Calculations on the reaction AlCpI* → Al(Cp)* + I* on Al-terminated θ-CuAl2(001) with optB88-vdW//rev-vdW-DF2 (remark: the same calculation in rev-vdW-DF2 missed its lab check; the saddle has no imaginary mode on a rigid slab) yield an activation barrier from the adsorbed reactant of 0.31 eV.

With RPBE//rev-vdW-DF2, we obtain for the H-transfer step from adsorbed CH₃C to the Mo(111) surface, CH₃C* → CH₂C* + H* an activation barrier from the adsorbed reactant of 0.38 eV.